Simulation summary

With r2SCAN+rVV10, we obtain for cubic ScSb(100) deposited on 2H-AgAlO$_2$(10-10) a shortest nearest-neighbor distance across the interface of 2.06 Å and an interfacial dipole of 0.362 eV.

With r2SCAN+rVV10 with HSE06 band edges, we obtain for cubic AlAs(110) with a hexagonal LaSeF(10-10) overlayer a VBM of LaSeF relative to AlAs of -0.915 eV and a CBM of LaSeF relative to AlAs of -0.447 eV.

With r2SCAN+rVV10, we obtain for I4/mmm In(101) on Imm2 Cu2GeTe3(010), fit 2 a separation work of 0.594 J/m^2, a shortest nearest-neighbor distance across the interface of 2.67 Å and a contact potential difference Φ(In) − Φ(Cu$_2$GeTe$_3$) of -0.712 eV.

With r2SCAN+rVV10, we obtain for 1T-PdTe$_2$(0001) deposited on rhombohedral CaCN$_2$(01-12) (remark: this method failed a lab check: work of separation) a separation work of 0.380 J/m^2.